First-principles data

CaPb2TeO6 (P21/c, No. 14) was studied in DFT-r2SCAN, where its mh at 3° to the (001) plane normal equals 1.8 m0, its hole effective mass along [010] equals 2.5 m0 and its hole eff. mass (3° from a) equals 4.4 m0. Within DFT-r2SCAN, Rb2PuO4 (I4/mmm, No. 139) is found to have a hole eff. mass (ab plane) of 8.2 m0.